Computed values

Crystal	Space group	Case	Theory	Remark	Result
clean GaN(10-10) surface	-	Si atom (in H7NSi3; bonded to 3 H and N) of reacted trisilylamine (split into H7NSi3 (on N) and 2 × H (on Ga)), surface coverage 1.01 nm⁻²	PBEsol ΔSCF on r2SCAN+rVV10 geometries	its lab check passed, but had no case like this; other products may be lower	core-level Si 2p3/2 binding energy (from the vacuum level of the adsorbate-free surface, calibrated to one measured line) 106.52 eV
amorphous In-Ga-Zn oxide (In:Ga:Zn = 2:3:1)	-	O atom (bonded to 3 Ga; 2.87 Å from the defect) at interstitial H (charge -1; as H on metal; nearest metals Ga at 1.5 Å, Ga at 2.4 Å, Ga at 2.8 Å, Ga at 3.1 Å and Ga at 3.3 Å)	LAK on r2SCAN geometries	such values missed their lab check; a learned potential made the glass; usually not the lowest form at this charge; includes a lasting rearrangement of the glass	quadrupole coupling C_Q of ¹⁷O 5.33 MHz
shorted capacitor of wurtzite Al0.67Sc0.33N (0001) on Al(111) and under Ru(0001)	-	8 cation planes thick, ordered alloy with zigzag chains of the rarer cation, fcc Al and hcp Ru strained to fit the film, abrupt single-domain model, polarized toward the top interface, planes counted from the interface that the polarization points away from	r2SCAN+rVV10	not checked against measurements; an electrode reconstructed	mean cation Bader charge in cation plane 7 2.22 e; mean cation Bader charge in cation plane 8 2.12 e
β-N<sub>4</sub>Si<sub>3</sub>	-	Pd at the Si position, charge 0, spin 1, about C1 symmetry, nucleus: N with 2 Si at 1.71 to 1.72 Å and 1 Pd at 1.88 Å, 1.88 Å from the atom with the most spin	r2SCAN on HSE06 geometries	the ground state is unsure; in a test radical the isotropic part was over 25% off the all-electron value	isotropic ¹⁴N hyperfine coupling a 10.8 MHz; axial ¹⁴N hyperfine coupling b (A∥ = a + 2b) 6.17 MHz
Al<sub>7</sub>GaN<sub>8</sub>	Cm	Re at the Al position, ordered-alloy cell, site 4b, N coordination number 4, mean interatomic distance to these N atoms 1.89 Å	HSE06 hybrid DFT	a charge may not be stable	highest stable charge 4 e
amorphous La2Si2O7	-	one triplet O2 molecule, at one cell's lowest site, centred 2.35 Å from the nearest atom of the undisturbed glass, closest contact O to O 2.45 Å	rev-vdW-DF2 on r2SCAN+rVV10 geometries	not checked against measurements; a learned potential made the glass; the search can miss sites where the gas takes an electron or reacts	solution energy (from the free gas, negative if bound) 0.47 eV
surface reaction CH<sub>2</sub>OH* → CH<sub>2</sub>* + OH* on tetragonal MoSi<sub>2</sub>(110) (Mo/Si termination)	-	-	harmonic transition-state theory on optB88-vdW//rev-vdW-DF2	the same calculation in rev-vdW-DF2 missed its lab check on barriers	log10 of the forward rate constant in s⁻¹ (200 °C) 9.4; log10 of the forward rate constant in s⁻¹ (300 °C) 10.1; log10 of the forward rate constant in s⁻¹ (400 °C) 10.6; log10 of the backward rate constant in s⁻¹ (300 °C, per site at unit coverages) -1.3
amorphous InGaZnO<sub>4</sub> with a low mass density of 4.75 g cm⁻³	-	Ga atom (neighbours O at 1.82, 1.87, 2.04 and 2.12 Å; H at 1.69 Å; nearest metal Zn at 2.72 Å; 1.67 Å from the defect) at an O vacancy holding one H (charge +1; as H on metal; the missing O was bonded to 2 In and 1 Ga; nearest metals Ga at 1.7 Å, In at 2.2 Å, In at 2.3 Å, Ga at 3.0 Å and Zn at 3.1 Å)	LAK ΔSCF on r2SCAN geometries	not checked against measurements; a learned potential made the glass; without the cell's charged background, about 0.2 eV higher per unit of positive charge	core-level Ga 2p binding-energy shift (relative to its element's mean in the defect-free film) -0.04 eV